Calculated properties

formula  space group  case  theory  remark  result
(Sc_Al)₂ complex at the 180° domain wall lying in the (21-30) plane of wurtzite AlN  -  an IDB* with a kink every 2½ cells, whose step moves those kinks, charge 0, defect at (0.333, 0.667, 0) and (-0.667, -0.333, 0) of the non-polar parent's cell, one defect per 82 Å² of wall  r²SCAN+rVV10  not checked against measurements  highest overall climb for the wall to pass the defect (easier direction) 1.128 eV; highest overall climb for the wall to pass the defect (harder direction) 1.143 eV; barrier for the same area of wall without the defect 1.025 eV
polar Pca2_1 Hf0.5Zr0.5O2(001) slab between the (110) faces of two tungsten electrodes shorted together  -  8 cation planes thick, ordered alloy, bcc W strained to fit the film, abrupt single-domain model, polarization counted from cubic fluorite, with 1/2 F added for each outermost cation at its top interface  PBEsol on r²SCAN+rVV10 geometries  not checked against measurements  difference between the polarities in the two interfaces' mean electron barrier (polarized up minus down) 0.15 eV; energy difference between the polarities (polarized up minus down) -0.17 J/m²
regular O atom near the a-Al2O3/a-InGaZnO4 interface  -  0.2 Å into the amorphous InGaZnO4 from interface 1, total charge +1, reaction: O-H → H on another O, sought towards the channel's middle  r²SCAN + harmonic transition-state theory  one path at one site in one model; only H's modes are counted; no tunnelling; not checked against measurements  kinetic isotope effect on the reverse rate, hydrogen over deuterium (at 125 °C) 3.7; kinetic isotope effect on the reverse rate, hydrogen over deuterium (at 400 °C) 2.3
amorphous InGaZnO_x (In/Ga/Zn molar ratio 1/3/2)  -  O atom (neighbours Ga at 1.87 Å (which has 4 O), Ga at 1.91 Å (4 O), Zn at 2.04 Å (4 O)), defect-free, quenched sample 2, 1 eV broadening, energy scale calibrated to ZnO's measured peak  r²SCAN with a full core hole  not checked against measurements; a learned potential made the glass  peak cross-section of the O K-edge absorption (1st of 3 peaks) 1.51 Mb; peak cross-section of the O K-edge absorption (2nd of 3 peaks) 0.90 Mb; peak cross-section of the O K-edge absorption (3rd of 3 peaks) 0.41 Mb
(101)-oriented α-cristobalite SiO2 with 4.9 single surface silanol groups per square nanometer  -  etch step (*O)3Si(NH2) + HCl(g) → (*O)2SiCl(NH2) + *OH (HCl breaking the Si-O back bond), 1.63 nm² cell  transition-state theory on r²SCAN+rVV10  this method missed its lab check on barriers  log10 of the rate of crossing the barrier in s⁻¹ (from the gas at 1 Torr, per free site, 25 °C) -18.4; log10 of the rate of crossing the barrier in s⁻¹ (from the gas at 1 Torr, per free site, 250 °C) -9.6; log10 of the rate of crossing the barrier in s⁻¹ (from the gas at 1 Torr, per free site, 600 °C) -4.9; log10 of the rate constant of crossing the barrier in s⁻¹ (from the adsorbed state, 25 °C) -14.9; log10 of the rate constant of crossing the barrier in s⁻¹ (from the adsorbed state, 250 °C) -3.7; log10 of the rate constant of crossing the barrier in s⁻¹ (from the adsorbed state, 600 °C) 2.3
atomic O adsorbed on Ru(0001), with a full layer of H in fcc hollows  -  coverage 0.99 per nm²  rev-vdW-DF2  at best metastable, as a reacted form is lower in r2SCAN+rVV10; a bond of the surface opens  shortest bond from adsorbate O to surface Ru 1.99 Å
amorphous InGaZnO_x (In/Ga/Zn molar ratio 3/1/1)  -  O atom (bonded to 2 In, 1 Ga and 1 Zn at 1.80 to 2.22 Å), defect-free, quenched sample 2  r²SCAN with semicore states  such values missed their lab check; a learned potential made the glass  quadrupole coupling C_Q of ¹⁷O -2.30 MHz
Na adatom on freestanding h-BN monolayer with one B vacancy and 3 O substituents on its rim  -  -  RPBE on r²SCAN+rVV10 geometries  not checked against measurements  barrier to pass through the sheet from where it lands 3.40 eV
gas-phase reaction BH2Br → BHBr + H  -  -  r²SCAN+rVV10//PBE0-D3(BJ)  not checked against measurements  reaction enthalpy at 298 K 413.8 kJ/mol
neutral Se atom interacting with a neutral Br atom in vacuum  -  lowest electronic state found, spin-unrestricted  scalar-relativistic r²SCAN  -  net number of unpaired spins (0.3 Å apart) 1; net number of unpaired spins (0.35 Å apart) 1; net number of unpaired spins (0.4 Å apart) 1; net number of unpaired spins (0.45 Å apart) 1; net number of unpaired spins (0.5 Å apart) 3; net number of unpaired spins (0.6 Å apart) 3
the gas-phase reaction [Y(OiPr)3]2 → 2 Y(OiPr)3  -  -  ωB97M-V//PBE0-D3(BJ)  not checked against measurements  dissociation enthalpy at 298 K 287.9 kJ/mol; Gibbs energy of reaction at 298 K and 1 bar 208 kJ/mol; Gibbs energy of reaction at 500 K and 1 bar 152 kJ/mol; Gibbs energy of reaction at 700 K and 1 bar 96 kJ/mol
180° domain wall parallel to (31-40) in BeO (wurtzite, P6_3mc)  -  an IDB* with a kink every 3½ cells, whose step moves those kinks  r²SCAN+rVV10  not checked against measurements  wall energy 253.3 mJ/m²; barrier for the whole wall to move one step 143.5 mJ/m²; field that removes the barrier for the whole wall to move at 0 K 33 MV/cm; change in polarization across the wall 248.6 μC/cm²
tetragonal P42/nmc HfO2 with Al and Nb substituting 6.25% and 6.25% of the cations, respectively  -  stress-free, one quasi-random Hf28Al2Nb2O64 cell  r²SCAN+rVV10  the tetragonal cell is distorted, and is tetragonal only on average  mean Bader charge of Al 2.59 e; mean Bader charge of Hf 2.73 e; mean Bader charge of Nb 2.88 e; mean Bader charge of O -1.37 e
α-GaN  -  vacant N site, charge +2, spin 1/2, about C3v symmetry, nucleus: Ga with 4 N at 1.94 to 1.95 Å, 3.25 Å from the atom with the most spin  PBEsol on HSE06 geometries  this charge is never the stable one; rough, as it's sensitive to the k-mesh; the isotropic part lacks core polarization  isotropic ⁶⁹Ga hyperfine coupling a 22.8 MHz; axial ⁶⁹Ga hyperfine coupling b (A∥ = a + 2b) 1.07 MHz
Ge  #227  B substituting for Ge at the (111) coherent twin boundary, charge 0, with its carrier, as in a heavily doped crystal, relative to its site in the bulk  PBEsol on rescaled r²SCAN geometries (VASP)  not checked against measurements  site energy (1.2 Å from the fault's middle, in hexagonal stacking) 0.057 eV; site energy (2.1 Å from the fault's middle, in cubic stacking) 0.010 eV; site energy (4.5 Å from the fault's middle, in cubic stacking) -0.001 eV
gas-phase dissociation ZnMe(dmp)⁺ → ZnMe⁺ + dmp  -  dmp: 3-dimethylaminopropyl  ωB97M-V//ωB97X-D3(BJ)  not checked against measurements  dissociation energy at 0 K 3.37 eV